Calculated properties

1. triclinic Li4FeSbPo2O12 [P1, triclinic]: r²SCAN effective mass of holes in a direction inclined at 9° to [1−10] 4.2 m_0, effective mass of holes in a direction inclined at 12° to [110] 6.1 m_0
2. tetragonal Zr2Ir3PtSi4 [P-4m2, tetragonal]: r²SCAN absorption cross section per particle volume (C_abs/V) for a small sphere immersed in water, 400 to 700 nm 14 μm²/μm³, absorption cross section per particle volume (C_abs/V) for a small sphere immersed in water, 700 to 1350 nm 4.5 μm²/μm³
3. cubic YScNiIr [F-43m, cubic]: r²SCAN mean Bader charge on yttrium atoms 1.60 e, mean Bader charge on scandium atoms 1.57 e, mean Bader charge on nickel atoms -0.96 e, mean Bader charge on iridium atoms -2.21 e
4. cubic Lu3HgN [Pm-3m, cubic]: r²SCAN CIELAB lightness L* 76, CIELAB a* 1, b* -2, chroma in the CIE L*a*b* colour space 3